First-principles data

H dopant on the O site at the 180° (100) domain wall in orthorhombic Pca2_1 HfO$_{2}$, with the tetragonal pattern reversed and the polar layers in register, charge +1, defect at (0.25, 0.75, 0.25) of the non-polar parent's cell, 3-fold O site, one defect per 51 Å² of wall, wall moving with oxygen crossing the cation plane
functional: PBEsol on r2SCAN+rVV10 geometries
remark: not checked against measurements; the wall slides freely from some places; uncorrected for its images' field, which can attract the wall
highest overall climb for the wall to pass the defect (easier direction): 0.508 eV
highest overall climb for the wall to pass the defect (harder direction): 0.519 eV

polar orthorhombic Pca2₁ ZrO$_{2}$ with an O vacancy at the 180° domain wall on (100), with the tetragonal pattern reversed and the polar layers in register, charge +2, defect at (0.25, 0.25, 0.25) of the non-polar parent's cell, 4-fold O site, one defect per 51 Å² of wall, wall moving with oxygen crossing the cation plane
functional: r2SCAN on r2SCAN+rVV10 geometries
remark: not checked against measurements; the wall slides freely from some places; uncorrected for its images' field, which can attract the wall
highest overall climb for the wall to pass the defect (easier direction): 0.429 eV
highest overall climb for the wall to pass the defect (harder direction): 0.430 eV

paired Al_Hf and V_O at the 180° DW on (100) in o-Hf$_{0.5}$Zr$_{0.5}$O$_{2}$ (Pca2_1), with the tetragonal pattern reversed and the polar layers in register, cations ordered in planes that alternate along c, charge +1, defect at (0, 0, 0) and (-0.25, -0.25, 0.25) of the non-polar parent's cell, 3-fold O site, one defect per 51 Å² of wall, wall moving with oxygen crossing the cation plane
functional: r2SCAN+rVV10
remark: not checked against measurements; the wall slides freely from some places; a well on the path isn't counted; uncorrected for its images' field, which can attract the wall
highest overall climb for the wall to pass the defect (easier direction): 0.969 eV
highest overall climb for the wall to pass the defect (harder direction): 1.096 eV

N dopant on the O site at the 180° (010) domain wall in orthorhombic Pca2_1 Hf$_{0.5}$Zr$_{0.5}$O$_{2}$, same sign of tetragonal distortion in both domains, no polar-layer offset, cations layered along [001], defect of charge -1 at fractional coordinates (0.25, 0.75, 0.25) of the paraelectric parent, 3-coordinated oxygen site, wall area 53 Å² per defect, oxygen stays within its cation tetrahedron as the wall moves
functional: HSE06 on r2SCAN+rVV10 geometries
remark: not checked against measurements; the wall slides freely from some places; uncorrected for its images' field, which can attract the wall
highest overall climb for the wall to pass the defect (easier direction): 0.394 eV
highest overall climb for the wall to pass the defect (harder direction): 0.420 eV

a vacancy of Ga paired with O in place of N at the 180° domain wall on (10-10) in wurtzite GaN, the zigzag inversion boundary IDB*, charge -2, defect at (0.333, 0.667, 0) and (-0.333, 0.333, 0) of the non-polar parent's cell, one defect per 99 Å² of wall, wall moving held flat
functional: PBEsol on r2SCAN+rVV10 geometries
remark: not checked against measurements; uncorrected for its images' field, which can attract the wall
highest overall climb for the wall to pass the defect (easier direction): 3.985 eV
highest overall climb for the wall to pass the defect (harder direction): 4.039 eV

substitutional Bi on the Pb site at the (101)-oriented head-to-tail 90° domain wall of tetragonal PbTiO$_{3}$, charge state +1, defect at fractional coordinates (0, 0, 0) of the nonpolar parent cell, one defect per 89 Å² of domain wall
functional: r2SCAN+rVV10
remark: not checked against measurements; the periodic cell distorts the wall's potential step; uncorrected for its images' field, which can attract the wall; a lower bound
highest overall climb for the wall to pass the defect (easier direction): 0.277 eV
highest overall climb for the wall to pass the defect (harder direction): 0.351 eV

B in place of Al paired with Sc in place of Al at the 180° domain wall on (11-20) in wurtzite AlN, the armchair inversion boundary, charge 0, defect at (0.333, 0.667, 0) and (-0.333, 0.333, -0.5) of the non-polar parent's cell, one defect per 107 Å² of wall, wall moving held flat
functional: r2SCAN+rVV10
remark: not checked against measurements
highest overall climb for the wall to pass the defect (easier direction): 2.135 eV
highest overall climb for the wall to pass the defect (harder direction): 2.244 eV
barrier for the same area of wall without the defect: 2.042 eV

Ce in place of Hf at the 180° domain wall on (010) in polar orthorhombic (Pca21) HfO2, with the tetragonal pattern kept and the polar layers in register, charge 0, defect at (0, 0, 0) of the non-polar parent's cell, one defect per 53 Å² of wall, wall moving with oxygen staying in its cation tetrahedron
functional: LDA on r2SCAN+rVV10 geometries
remark: not checked against measurements
highest overall climb for the wall to pass the defect (easier direction): 0.483 eV
highest overall climb for the wall to pass the defect (harder direction): 0.510 eV
barrier for the same area of wall without the defect: 0.191 eV

Y in place of Al paired with O in place of N at the 180° domain wall on (11-20) in wurtzite AlN, the armchair inversion boundary, charge +1, defect at (0.333, 0.667, 0) and (-0.333, 0.333, 0) of the non-polar parent's cell, one defect per 107 Å² of wall, wall moving held flat
functional: PBEsol on r2SCAN+rVV10 geometries
remark: not checked against measurements; uncorrected for its images' field, which can attract the wall
highest overall climb for the wall to pass the defect (easier direction): 2.013 eV
highest overall climb for the wall to pass the defect (harder direction): 2.058 eV

paired Y_Zr and V_O at the 180° DW on (100) in o-ZrO$_{2}$ (Pca2_1), with the tetragonal pattern reversed and the polar layers in register, charge +1, defect at (0, 0, 0) and (0.25, -0.25, -0.25) of the non-polar parent's cell, 3-fold O site, one defect per 51 Å² of wall, wall moving with oxygen crossing the cation plane
functional: LDA on r2SCAN+rVV10 geometries
remark: not checked against measurements; the wall slides freely from some places; a well on the path isn't counted; uncorrected for its images' field, which can attract the wall
highest overall climb for the wall to pass the defect (easier direction): 0.977 eV
highest overall climb for the wall to pass the defect (harder direction): 1.124 eV

Mg–Hf pair replacing two host Al atoms at the 180° domain wall lying in the (21$\bar{3}$0) plane of wurtzite (P6_3mc) AlN, IDB*-type boundary kinked every 2½ cells, advancing by displacement of its kinks, defect in the 0 charge state occupying (0.333, 0.667, 0) and (-0.667, -0.333, 0) of the non-polar parent structure's cell, 82 Å² of wall per defect
functional: HSE06 on r2SCAN+rVV10 geometries
remark: not checked against measurements
highest overall climb for the wall to pass the defect (easier direction): 1.147 eV
highest overall climb for the wall to pass the defect (harder direction): 1.196 eV
barrier for the same area of wall without the defect: 1.011 eV

paired Al_Zr and V_O at the 180° DW on (100) in o-ZrO$_{2}$ (Pca2_1), with the tetragonal pattern reversed and the polar layers in register, charge +1, defect at (0, 0, 0) and (-0.25, -0.25, 0.25) of the non-polar parent's cell, 3-fold O site, one defect per 51 Å² of wall, wall moving with oxygen crossing the cation plane
functional: r2SCAN on r2SCAN+rVV10 geometries
remark: not checked against measurements; the wall slides freely from some places; uncorrected for its images' field, which can attract the wall
highest overall climb for the wall to pass the defect (easier direction): 0.792 eV
highest overall climb for the wall to pass the defect (harder direction): 0.985 eV

paired Y_Hf and V_O at the 180° DW on (100) in o-HfO$_{2}$ (Pca2_1), tetragonal order retained and polar layers in registry across the DW, defect charge +1, sites (0, 0, 0) and (0.25, -0.25, -0.25) of the nonpolar reference cell, O site coordination 3, 1 pair/51 Å² of DW, DW propagation by intra-tetrahedral O displacement
functional: HSE06 on r2SCAN+rVV10 geometries
remark: not checked against measurements; the wall slides freely from some places; the fixed cell favours places midway through a step; depends on the cell's width; uncorrected for its images' field, which can attract the wall
highest overall climb for the wall to pass the defect (easier direction): 0.710 eV
highest overall climb for the wall to pass the defect (harder direction): 0.916 eV

substitutional Y on the Hf site paired with one oxygen vacancy at the head-to-tail 90° (011) domain wall in Pca2₁ Hf$_{0.5}$Zr$_{0.5}$O$_{2}$, a twin that exchanges b and c, by the operation (a,c,b), cations ordered in planes that alternate along a, charge +1, defect at (0, 0, 0) and (0.25, -0.25, -0.25) of the non-polar parent's cell, 3-fold O site, one defect per 75 Å² of wall, wall moving with oxygen staying in its cation tetrahedron
functional: LDA on r2SCAN+rVV10 geometries
remark: not checked against measurements; the periodic cell distorts the wall's potential step; the wall slides freely from some places; only estimated from the clean wall's barrier; uncorrected for its images' field, which can attract the wall
highest overall climb for the wall to pass the defect (easier direction): 0.745 eV
highest overall climb for the wall to pass the defect (harder direction): 0.746 eV

paired Al_Hf and V_O at the 180° DW on (010) in o-HfO$_{2}$ (Pca2_1), tetragonal order retained and polar layers in registry across the DW, defect charge +1, sites (0, 0, 0) and (-0.25, -0.25, 0.25) of the nonpolar reference cell, O site coordination 3, 1 pair/53 Å² of DW, DW propagation by intra-tetrahedral O displacement
functional: LDA on r2SCAN+rVV10 geometries
remark: not checked against measurements; the wall slides freely from some places; uncorrected for its images' field, which can attract the wall
highest overall climb for the wall to pass the defect (easier direction): 1.489 eV
highest overall climb for the wall to pass the defect (harder direction): 1.526 eV

polar orthorhombic Pca2₁ HfO$_{2}$ with an O vacancy at the 180° domain wall on (010), with the tetragonal pattern kept and the polar layers in register, at -1% biaxial strain across the polar axis, charge +2, defect at (0.25, 0.25, 0.25) of the non-polar parent's cell, 4-fold O site, one defect per 53 Å² of wall, wall moving with oxygen staying in its cation tetrahedron
functional: LDA on r2SCAN+rVV10 geometries
remark: not checked against measurements; the wall slides freely from some places; uncorrected for its images' field, which can attract the wall
highest overall climb for the wall to pass the defect (easier direction): 1.101 eV
highest overall climb for the wall to pass the defect (harder direction): 1.104 eV